DFT results

According to hybrid DFT (HSE06), MgCdSe2 in Pmn21 has a mean atomic volume of 25.6 Å³/atom.

According to r²SCAN+D4, H3SBr in R3m (+1.5% uniaxial deformation along [1-100]) has a mean atomic volume of 15.1 Å³/atom.

At the optB88-vdW level, AuLi2PSe4 in I-42m shows a mean atomic volume of 23.8 Å³/atom.

At the DFT (r2SCAN) level, Hf5Mo in Cmmm shows a mean atomic volume of 21.1 Å³/atom.

At the hybrid DFT (HSE06) level, LiGaSeS in I212121 ((001) biaxial strain, ε = -0.75%) shows a mean atomic volume of 21.5 Å³/atom.

According to AM05, BaPbNb2O6 in Fm-3m (at 7.5 GPa) has a mean atomic volume of 13.0 Å³/atom.

At the DFT (r2SCAN) level, Ca3S2Te in P-3m1 shows a mean atomic volume of 26.1 Å³/atom.

According to GFN1-xTB (tight binding), Ga5P2As2Sb in R3m ((10-10) biaxial strain, ε = +0.5%) has a mean atomic volume of 24.4 Å³/atom.

According to PET-OMAD-S (machine-learned potential), In4P2AsSb in P3m1 has a mean atomic volume of 28.2 Å³/atom.

At the LAK level, zinc blende BeSe ((111) biaxial strain, ε = -1.2%) shows a mean atomic volume of 17.2 Å³/atom.

According to HSE12, Mg2La2CuAgP4 in Cm has a mean atomic volume of 21.4 Å³/atom.

According to HSE03, intermetallic TiAgGa in Amm2 has a mean atomic volume of 16.4 Å³/atom.